Calculated properties

compound	symmetry	system	theory	remark	result	measured
VFe	Pm-3m	-	DFT-r2SCAN	doubtful	DOS within ~0.2 eV of EF 0.869 states/eV per atom; mean magnitude of the group velocity on the Fermi surface 3.717 10⁵ m/s; spin polarization near the Fermi level 18.98 %; highest spin moment of any atom 2.460 μB	ordered moment = 0.9 μB (for Fe, ordered alloy, sublattice average, slight atomic disorder, neutron diffraction)
ordered Ba0.5Ca0.5WO4	I-4, No. 82	at 5 GPa	DFT-PBEsol	-	average electron effective mass 2.07 m_e	-
AlBN2	P3m1, No. 156	at 20 GPa	DFT-PBE	doubtful	hole effective mass mh* harmonically averaged over directions 1.013 m_e	-
LaTiGa4	P6/mmm	-	DFT-r2SCAN	-	DOS within ~0.2 eV of EF 0.518 states/eV per atom	-